First-principles data

compound	space group	theory	energy of formation [eV/atom]
Ca4AuSb3	No. 9	r2SCAN+rVV10	-1.07
BaCrMoTe4	No. 1	DFT (r2SCAN)	-0.80
BiSc2Se5	No. 15	r2SCAN+rVV10	-1.33
Fe3Co5	No. 123	DFT (r2SCAN)	-0.15